{"formula": "Ru₅Al₃", "sg": "Cmmm, #65", "xc": "DFT (PBEsol)", "density of states within about 0.4 eV of the Fermi energy [states/eV per atom]": 0.777, "largest on-site spin moment [μB]": 1.191}
{"formula": "HfTiVTa₂C₅", "sg": "Pm, #6", "xc": "r2SCAN meta-GGA", "minimum first-shell distance around V [Å]": 2.040, "longest V bond length in the first coordination shell [Å]": 2.278}
{"formula": "CaAgSn₂", "sg": "P4/nmm, #129", "xc": "SOGGA", "enthalpy of formation [eV atom⁻¹]": -0.41}
{"formula": "KScIn2Br6", "sg": "R3", "case": "R3 order with 70% unlike pairs", "xc": "HSE06 hybrid DFT", "mass density [g/cc]": 3.519, "average nearest-neighbor distance ⟨d_NN⟩ [Å]": 2.844, "lattice parameter a [Å]": 8.009, "cell length c [Å]": 40.42}
{"formula": "CaIn₂SnO₆", "sg": "R-3, #148", "xc": "r2SCAN meta-GGA", "enthalpy of formation [eV atom⁻¹]": -2.13}
{"formula": "ZrV2SnSe8", "sg": "P-3m1", "case": "spins ferromagnetic", "xc": "rev-vdW-DF2", "density of states within about 0.4 eV of the Fermi energy [states/eV per atom]": 0.530, "spin polarisation of the electronic states near the Fermi level [%]": 63.00, "largest on-site spin moment [μB]": 1.269}
{"formula": "Ti2Cu6B", "sg": "Fm-3m", "case": "on the lattice of Ti2Ir6B", "xc": "DFT (PBEsol)", "density of states within about 0.2 eV of the Fermi energy [states/eV per atom]": 1.088, "spin polarisation of the electronic states near the Fermi level [%]": 16.08, "largest on-site spin moment [μB]": 0.714}
{"formula": "Au₃Ga", "sg": "Pnma, #62", "xc": "SCAN+rVV10", "density of states within about 0.4 eV of the Fermi energy [states/eV per atom]": 0.236}
{"formula": "Ag₄SiCSe₆", "sg": "Pm, #6", "xc": "HSE06 hybrid DFT", "computed direct band gap [eV]": 0.802}
{"formula": "Se₂Te", "sg": "C2, #5", "xc": "M06-SX", "electron band mass [m_e]": 0.18}
{"formula": "Sn₃Sb₂Se₆", "sg": "P-31m, #162", "case": "under +1.5% shear between [11-20] and [0001]", "xc": "r2SCAN meta-GGA", "density of states within about 0.4 eV of the Fermi energy [states/eV per atom]": 0.138, "E(ε) − E(0) [meV atom⁻¹]": 0.516, "shear stress component [GPa]": 0.384}
{"formula": "Fe₂Ag₃Ge", "sg": "P6₃/mmc, #194", "xc": "r2SCAN meta-GGA", "enthalpy of formation [eV atom⁻¹]": 0.56}
{"formula": "PdTi₂Te₄", "sg": "C2/m, #12", "xc": "PET-OMat-S (machine-learned potential)", "G_H [GPa]": 28.91, "Hill Young's modulus E_H [GPa]": 74.16, "Poisson's ratio (Hill)": 0.282, "longitudinal acoustic velocity (polycrystalline average) [km/s]": 3.696, "speed of sound (shear waves, polycrystal) [km/s]": 2.035, "θ_D from elastic constants [K]": 233.4}
{"formula": "Ca₂TeF₂", "sg": "P-3m1, #164", "xc": "DFT-LDA", "computed direct band gap [eV]": 1.406}
{"formula": "ZnCuSn₂O₆", "sg": "R3, #146", "xc": "r2SCAN meta-GGA", "enthalpy of formation [eV atom⁻¹]": -1.53}
{"formula": "Nb₃BC₃", "sg": "Imm2, #44", "xc": "PET-OMat-S (machine-learned potential)", "G_H [GPa]": 113.9, "Hill Young's modulus E_H [GPa]": 299.7, "Poisson's ratio (Hill)": 0.315, "longitudinal acoustic velocity (polycrystalline average) [km/s]": 7.675, "speed of sound (shear waves, polycrystal) [km/s]": 3.988, "θ_D from elastic constants [K]": 601.5}